Simulation summary

rock-salt cobalt(II) oxide (space group Fm-3m) by derived from harmonic phonons (r2SCAN+U, with PBEsol+U's Born charges) → harmonic heat capacity per volume at 298 K by r2SCAN+U 3.57 MJ/(m³·K)
ThTe (space group Fm-3m) by DFT-r2SCAN → formation energy -1.2 eV per atom